Calculated properties

compound & space group & functional & result \\
\hline
Ce$_2$Mg$_{17}$Ru$_4$ & I-42m & r2SCAN meta-GGA & Ce 5d projected DOS at the Fermi level (states/eV per Ce atom) 0.46; Ce 4f projected DOS at the Fermi level (states/eV per Ce atom) 0.48; Ru 4d projected DOS at the Fermi level (states/eV per Ru atom) 0.35 \\
AgNbS2 & P63/mmc & r2SCAN meta-GGA & Ag 4d projected DOS at the Fermi level (states/eV per Ag atom) 0.006; Nb 4d projected DOS at the Fermi level (states/eV per Nb atom) 0.23; S 3p projected DOS at the Fermi level (states/eV per S atom) 0.023 \\
Zr2Ir3Si4 & Cmce & r2SCAN meta-GGA & Zr 4d projected DOS at the Fermi level (states/eV per Zr atom) 0.52; Ir 5d projected DOS at the Fermi level (states/eV per Ir atom) 0.24; Si 3p projected DOS at the Fermi level (states/eV per Si atom) 0.13 \\
MgRhCu$_4$ & F-43m & r2SCAN meta-GGA & Rh 4d projected DOS at the Fermi level (states/eV per Rh atom) 0.95; Cu 3d projected DOS at the Fermi level (states/eV per Cu atom) 0.12 \\
Hf$_4$PdAu & P4/mmm & r2SCAN meta-GGA & Hf 5d projected DOS at the Fermi level (states/eV per Hf atom) 0.63; Pd 4d projected DOS at the Fermi level (states/eV per Pd atom) 0.33; Au 5d projected DOS at the Fermi level (states/eV per Au atom) 0.11 \\
Zr$_6$NiSn$_2$H$_{10}$ & P-62c & r2SCAN meta-GGA & Zr 4d projected DOS at the Fermi level (states/eV per Zr atom) 1.00; Ni 3d projected DOS at the Fermi level (states/eV per Ni atom) 0.54; Sn 5s projected DOS at the Fermi level (states/eV per Sn atom) 0.026; Sn 5p projected DOS at the Fermi level (states/eV per Sn atom) 0.26; H 1s projected DOS at the Fermi level (states/eV per H atom) 0.020 \\
MgPd$_3$ & Pmmn & r2SCAN meta-GGA & Pd 4d projected DOS at the Fermi level (states/eV per Pd atom) 0.62 \\
La$_6$Sn$_2$TeSe$_3$ & C2/m & r²SCAN+rVV10 & Se 4p projected DOS at the Fermi level (states/eV per Se atom) 0.050 \\
6H-Ba$_3$InIr$_2$O$_9$ & - & r2SCAN meta-GGA & Ba 5d projected DOS at the Fermi level (states/eV per Ba atom) 0.042; In 5s projected DOS at the Fermi level (states/eV per In atom) 0.00; In 5p projected DOS at the Fermi level (states/eV per In atom) 0.012; Ir 5d projected DOS at the Fermi level (states/eV per Ir atom) 0.90; O 2p projected DOS at the Fermi level (states/eV per O atom) 0.20 \\
Ba$_3$Mg$_4$Zn$_4$ & Immm & r2SCAN meta-GGA & Ba 5d projected DOS at the Fermi level (states/eV per Ba atom) 1.25; Zn 3d projected DOS at the Fermi level (states/eV per Zn atom) 0.004 \\
Ca8In & I4/mmm & r2SCAN meta-GGA & Ca 3d projected DOS at the Fermi level (states/eV per Ca atom) 0.52; In 5s projected DOS at the Fermi level (states/eV per In atom) 0.010; In 5p projected DOS at the Fermi level (states/eV per In atom) 0.48 \\
V$_4$Rh$_5$In & P4/mmm & r2SCAN meta-GGA & V 3d projected DOS at the Fermi level (states/eV per V atom) 1.07; Rh 4d projected DOS at the Fermi level (states/eV per Rh atom) 0.37; In 5s projected DOS at the Fermi level (states/eV per In atom) 0.027; In 5p projected DOS at the Fermi level (states/eV per In atom) 0.12 \\
La3Ni8Sn & R3m & r2SCAN meta-GGA & La 5d projected DOS at the Fermi level (states/eV per La atom) 0.48; La 4f projected DOS at the Fermi level (states/eV per La atom) 0.073; Ni 3d projected DOS at the Fermi level (states/eV per Ni atom) 0.62; Sn 5s projected DOS at the Fermi level (states/eV per Sn atom) 0.039; Sn 5p projected DOS at the Fermi level (states/eV per Sn atom) 0.75 \\
Zr6AuC4 & Cmcm & r2SCAN meta-GGA & Zr 4d projected DOS at the Fermi level (states/eV per Zr atom) 0.48; Au 5d projected DOS at the Fermi level (states/eV per Au atom) 0.13; C 2p projected DOS at the Fermi level (states/eV per C atom) 0.092 \\
NbNi & R-3m & r2SCAN meta-GGA & Nb 4d projected DOS at the Fermi level (states/eV per Nb atom) 0.93; Ni 3d projected DOS at the Fermi level (states/eV per Ni atom) 0.67 \\
kappa-Hf$_9$Mo$_4$As & - & r2SCAN meta-GGA & Hf 5d projected DOS at the Fermi level (states/eV per Hf atom) 0.49; Mo 4d projected DOS at the Fermi level (states/eV per Mo atom) 0.51; As 4s projected DOS at the Fermi level (states/eV per As atom) 0.009; As 4p projected DOS at the Fermi level (states/eV per As atom) 0.056 \\
CaPd$_3$Sn & Cmcm & r2SCAN meta-GGA & Ca 3d projected DOS at the Fermi level (states/eV per Ca atom) 0.25; Pd 4d projected DOS at the Fermi level (states/eV per Pd atom) 0.29; Sn 5s projected DOS at the Fermi level (states/eV per Sn atom) 0.083; Sn 5p projected DOS at the Fermi level (states/eV per Sn atom) 0.60 \\
YSc$_2$SnB & P4/mmm & r2SCAN meta-GGA & Y 4d projected DOS at the Fermi level (states/eV per Y atom) 0.24; Sc 3d projected DOS at the Fermi level (states/eV per Sc atom) 0.29; Sn 5s projected DOS at the Fermi level (states/eV per Sn atom) 0.001; Sn 5p projected DOS at the Fermi level (states/eV per Sn atom) 0.029; B 2p projected DOS at the Fermi level (states/eV per B atom) 0.18 \\
Ta$_5$Ga$_2$C$_3$ & R-3m & r2SCAN meta-GGA & Ta 5d projected DOS at the Fermi level (states/eV per Ta atom) 0.35; Ga 4s projected DOS at the Fermi level (states/eV per Ga atom) 0.003; Ga 4p projected DOS at the Fermi level (states/eV per Ga atom) 0.059; C 2p projected DOS at the Fermi level (states/eV per C atom) 0.032 \\
Sc4Bi2SbTe & P2/m & r²SCAN+rVV10 & Te 5p projected DOS at the Fermi level (states/eV per Te atom) 0.047 \\
PuIr6Si4 & P-6m2 & r2SCAN meta-GGA & Pu 6d projected DOS at the Fermi level (states/eV per Pu atom) 0.19; Pu 5f projected DOS at the Fermi level (states/eV per Pu atom) 1.62; Ir 5d projected DOS at the Fermi level (states/eV per Ir atom) 0.40; Si 3p projected DOS at the Fermi level (states/eV per Si atom) 0.097 \\
Y6IrBi2 & P-62m & r²SCAN+rVV10 & Y 4d projected DOS at the Fermi level (states/eV per Y atom) 0.54; Ir 5d projected DOS at the Fermi level (states/eV per Ir atom) 0.19; Bi 6s projected DOS at the Fermi level (states/eV per Bi atom) 0.009; Bi 6p projected DOS at the Fermi level (states/eV per Bi atom) 0.071 \\
Ti$_6$CuBi$_2$ & P-62m & r2SCAN meta-GGA & Ti 3d projected DOS at the Fermi level (states/eV per Ti atom) 0.92; Cu 3d projected DOS at the Fermi level (states/eV per Cu atom) 0.25; Bi 6s projected DOS at the Fermi level (states/eV per Bi atom) 0.007; Bi 6p projected DOS at the Fermi level (states/eV per Bi atom) 0.046 \\
La2NiSb4 & P-4m2 & r²SCAN+rVV10 & La 5d projected DOS at the Fermi level (states/eV per La atom) 0.44; La 4f projected DOS at the Fermi level (states/eV per La atom) 0.088; Ni 3d projected DOS at the Fermi level (states/eV per Ni atom) 0.73; Sb 5s projected DOS at the Fermi level (states/eV per Sb atom) 0.020; Sb 5p projected DOS at the Fermi level (states/eV per Sb atom) 0.37 \\